DFT results

Formula & Symmetry & Functional & Lowest optical phonon at the zone centre (negative if imaginary) [cm⁻¹] \\
\hline
TiIrGe & P-62m, no. 189 & DFT (PBEsol) & -68.58 \\